Calculated properties

| compound | space group | case | functional | remark | result |
|---|---|---|---|---|---|
| gas-phase dissociative electron attachment e⁻ + YCp2(SiH3) → YCp2⁻ + SiH3 | - | - | ωB97M-V//ωB97X-D3(BJ) | not checked against measurements; spin-contaminated | reaction threshold energy from thermochemistry at 0 K 2.61 eV |
| amorphous In-Ga-O with In:Ga = 1:5 | - | Ga atom (bonded to 4 O at 1.81 to 1.91 Å), pristine, quenched model 4 | r2SCAN with semicore states | such values missed their lab check; a learned potential made the glass | ⁷¹Ga quadrupole coupling constant (C_Q) -24.3 MHz |
| amorphous In-Ga oxide (In:Ga = 1:2) | - | O atom (bonded to 1 In and 2 Ga at 1.84 to 2.05 Å), defect-free, quenched sample 6 | LAK on r2SCAN geometries | such values missed their lab check; a learned potential made the glass | electric quadrupole coupling constant C_Q of the O-17 nucleus 4.75 MHz |
| Si solute atom at a CSL interface of Cu(111) and Ti(0001) | - | 0.66 nm² of interface per solute atom, supercell with 4:3 surface cells, rotation angle 30°, in-plane strains in Ti of -0.6% and -0.6% | DFT-r2SCAN | this method missed its lab check; an idealized interface, with no sites tried inside the Ti; the conductor would break within itself first | effect of solute on work of separation, per solute atom, Rice-Wang (positive = cohesion-enhancing, negative = embrittling), Ti-side fracture surface carrying the solute 0.45 eV; areal change in interface separation energy caused by the solute, solute left on the Ti surface 0.11 J/m² |
| surface reaction CH2OH(a) → HCHO(a) + H(a) on the Si termination of HfSi(210) (unit cell axes b < c < a) | - | - | rev-vdW-DF2 | not checked against measurements | reaction energy with each species adsorbed separately -0.76 eV |
| hexagonal lanthanum sesquioxide | P-3m1 | complex formed by zirconium on the lanthanum site and a hydrogen interstitial (Zr_La–H_i), charge +1, spin 1/2, about C1 symmetry, nucleus: Zr with 5 O at 2.05 to 2.22 Å and 1 H at 2.42 Å, part of the defect, 2.42 Å from the atom with the most spin | DFT-HSE06 | not checked against measurements; this charge is never the stable one | ⁹¹Zr quadrupole coupling constant CQ -47.9 MHz; quadrupole asymmetry parameter 0.20 |
| H2 on the Si-terminated tetragonal WSi2(112) surface at an initial Cl coverage of 8.0 atoms/nm² | - | slab area 1.24 × 10⁻¹⁴ cm² per cell | optB88-vdW//rev-vdW-DF2 | the same calculation in rev-vdW-DF2 missed its lab check on clean surfaces; the surface itself rearranges; the layer has a lower arrangement that the search missed; may include a further rebuilding of the surface | energy of adsorption (negative = exothermic) -0.03 eV; change in E_ads with respect to the pristine surface (positive = less strongly bound) 0.05 eV |
| gaseous ZrCl3(dmae)⁻ | - | doublet, anion of: trichloro(2-dimethylaminoethoxo)zirconium | ωB97X-D3(BJ) | - | zero-point vibrational energy (ZPVE) 4.059 eV |
| ordered In0.75Al0.25As | P-43m | cadmium on the aluminum site (Cd_Al), alloy with an ordered atomic arrangement | DD-RSH-CAM | - | Cd–As nearest-neighbour bond length for charge -1 2.63 Å; displacement of Cd from the lattice site in charge state -1 0.01 Å |
| the reaction Mo(PF3)6* → Mo(PF3)5* + PF3* on Mo(110) precovered with 4.6 H per nm² | - | 1.75 nm² cell | harmonic transition-state theory on r2SCAN+rVV10//rev-vdW-DF2 | the same calculation in rev-vdW-DF2 missed its lab check on clean surfaces' barriers; a ligand is bound by another atom than usual; only an estimate, as no saddle converged; may be too fast, as any rise to the separated fragments isn't counted | log10 of the forward rate constant in s⁻¹ at 200 °C 9.6; log10 of the forward rate constant in s⁻¹ at 300 °C 10.0; log10 of the forward rate constant in s⁻¹ at 400 °C 10.2 |
| hydroxylated (-111) face of monoclinic-phase HfO2 bearing 2.3 terminal and 2.3 bridging OH groups per square nanometer | - | surface Hf atom (bonded to 6 O, and to F of the adsorbate; 1.6 Å below the adsorbate-free surface's top heavy atom) beside intact adsorbed SiF2, adsorbate coverage of 0.76 per nm² | r2SCAN ΔSCF on r2SCAN+rVV10 geometries | its lab check passed, but had no case like this; less sure for a transition metal in a compound | Hf 4f7/2 core-level shift with respect to the substrate line 0.41 eV; ΔBE_initial(Hf 4f7/2) vs. substrate peak 0.30 eV; core-hole screening contribution to the Hf 4f7/2 BE shift relative to the substrate signal 0.11 eV |
| the reaction Al(CH3)Cl* → AlCl* + CH3* on Al/Cu-terminated θ-CuAl2(101) | - | - | RPBE//rev-vdW-DF2 | this method puts whole depositions too far uphill | reaction energy with each species adsorbed separately 0.00 eV |
| bixbyite diindium trioxide | - | iridium on the indium site (Ir_In), charge +2, spin 1, on the In site with 6 O at a mean 2.18 Å, about Ci symmetry, nucleus: In with 6 O at 2.10 to 2.37 Å, 3.37 Å from the atom with the most spin, mean of 2 alike | r2SCAN on HSE06 geometries | the isotropic part lacks core polarization | ¹¹⁵In isotropic hyperfine constant 51.7 MHz; ¹¹⁵In anisotropic HF coupling A_aniso (A∥ = A_iso + 2A_aniso) 4.03 MHz |
| gaseous Cu(thd)2 | - | name: bis(2,2,6,6-tetramethyl-3,5-heptanedionato)copper | r2SCAN-D4//ωB97X-D3(BJ) | not checked against measurements; a ground state's spin is unsure | adiabatic ionisation energy 7.31 eV |
| amorphous Ga-Zn-O with Ga:Zn = 1:5 | - | Zn atom (bonded to 4 O; 3.18 Å from the defect) at interstitial H (charge -1; as H on metal; nearest metals Zn at 1.7 Å, Ga at 1.8 Å, Zn at 2.2 Å, Zn at 3.0 Å and Zn at 3.1 Å) | DFT-r2SCAN | not checked against measurements; a learned potential made the glass; usually not the lowest form at this charge; without the cell's charged background, about 0.2 eV higher per unit of positive charge; with the core hole its sign may differ | Zn 1s binding energy shift in the initial-state approximation, relative to the Zn mean in the pristine film -0.01 eV; ΔEB(Zn 1s, initial state) with respect to the same site in the defect-free cell 0.09 eV |
| Ge vacancy near the SiO2/strained Si0.5Ge0.5(001) interface (in-plane lattice parameter of Si) | - | 2.0 angstroms inside the Si0.5Ge0.5 from interface 2, at a site with 1 Ge and 3 Si bonds | TASK | one site in one model; one charge is only metastable; the defect moves or rebonds away from this site; a nearby site is lower; a lower state of another sort isn't counted; includes a wider rearrangement of the stack; its rebonding leaves an atom further out short of a bond; not converged with the cell's size; the same calculation in HSE06 missed its lab check | trap energy ET − EV for the -2/-3 transition, with respect to the Si0.5Ge0.5 valence band 0.80 eV |
| aluminium nitride | - | potassium on the aluminum site (K_Al), M_tot = 1 μ_B at q = -1, M_tot = 0 μ_B at q = -2 | DFT-r2SCAN | this method missed its lab check | ε(-2/-1) − Ev 1.70 eV; Ec − ε(-2/-1) 3.21 eV |
| cyclo[CH2CH2CH2CHCH] adsorbed on Mo/N-terminated β-Mo2N(001) | - | - | rev-vdW-DF2 | - | shortest C-Mo distance (adsorbate C, surface Mo) 2.21 Å; shortest H-Mo distance (adsorbate H, surface Mo) 2.09 Å; r_max(C–C), adsorbate-internal bonds 1.54 Å; internal C-H bond length of the adsorbate 1.14 Å |
| a shorted capacitor of wurtzite Ga0.67Sc0.33N (0001) between B-ended TiB2(0001) electrodes | - | 8 cation planes thick, ordered alloy with zigzag chains of the rarer cation, AlB2-type TiB2 strained to fit the film, single domain | LDA on r2SCAN+rVV10 geometries | the same calculation in r2SCAN+rVV10 missed its lab check; the electrode is strained by up to 5.3%; an electrode reconstructed; an interface reacted; includes any change in the interface's bonding | change in electron barrier height on polarisation reversal (pointing away from the electrode minus towards it) -0.85 eV |
| short-circuited Mo(110)/Hf0.5Zr0.5O2(001)/Mo(110) capacitor with a polar Pca2_1 film | - | 8 cation monolayers, chemically ordered alloy, epitaxially strained bcc Mo, ideal abrupt monodomain, nonpolar reference cubic fluorite, P up from the bottom to the top electrode, single interstitial O between cation planes 6 and 7 (from the bottom), one per 79 Å² of cell area, charge-neutral, planes counted from the interface P points away from (the bottom) | r2SCAN+rVV10 | not checked against measurements | PDOS of cation plane 1 at the Fermi level 0.085 per eV per cation; PDOS of cation plane 2 at the Fermi level 0.0046 per eV per cation; PDOS of cation plane 3 at the Fermi level 0.00024 per eV per cation; PDOS of cation plane 4 at the Fermi level 2e-05 per eV per cation; PDOS of cation plane 5 at the Fermi level 4.5e-05 per eV per cation; PDOS of cation plane 6 at the Fermi level 0.00055 per eV per cation |
| amorphous In-Zn-O with In:Zn = 5:1 | - | In atom (bonded to 5 O at 2.08 to 2.20 Å), pristine, quenched model 6 | LAK on r2SCAN geometries | such values missed their lab check, which had only other elements; a learned potential made the glass | ¹¹⁵In NMR quadrupolar coupling parameter C_Q 219 MHz |
| clean GaN(10-10) | - | reaction NH2N(CH3)2(g) → NH2* + N(CH3)2* (dissociative adsorption; NH2 goes to the N atom and N(CH3)2 to the Ga atom) at two top atoms that face each other across a trough (bare Ga and bare N), 1.32 nm² cell | HSE06-D3(BJ)//r2SCAN+rVV10 | not checked against measurements | E_ads before reaction (negative = bound) -2.29 eV; energy of reaction, from isolated reactants to product -1.61 eV |
| reduction half-reaction of [WOCl2(OH)2(H2O)]⁻ in aqueous solution, [WOCl2(OH)2(H2O)]⁻ + H⁺ + e⁻ → [WCl2(OH)3(H2O)]⁻ | - | - | ωB97M-V/SMD//B3LYP-D4 with 12 explicit outer waters | the method's mean absolute error on like measurements is 0.19 V | E°_red (vs. SHE) -0.40 V |
| amorphous oxide with a metal composition of In:Ga:Zn = 3:1:1 | - | O atom (bonded to 2 In, 1 Ga and 1 Zn; 3.76 Å from the defect) at interstitial H (charge +1; as a hydroxyl; nearest metals In at 2.4 Å, Zn at 2.6 Å, In at 2.6 Å, In at 2.9 Å and Ga at 3.0 Å) | DFT-r2SCAN | such values missed their lab check; a learned potential made the glass | electric quadrupole coupling constant C_Q of the O-17 nucleus -2.10 MHz; η (EFG) 0.41 |